[r²SCAN] Y2Pt4PbGa (P-3m1): DOS near E_F (about ±0.4 eV) = 0.452 states/eV per atom
[HSE] BaAuSn (Pnma): DOS near E_F (about ±0.4 eV) = 0.490 states/eV per atom
[LDA] W4NiGaS8 (F-43m) (remark: doubtful: the average over energy may be far from the value at the Fermi level itself, and can even change the other way): DOS near E_F (about ±0.4 eV) = 0.435 states/eV per atom
[GGA-PBEsol] InAl2NAs2 (P3m1), in the unit cell of InGa2NAs2: DOS near E_F (about ±0.4 eV) = 0.145 states/eV per atom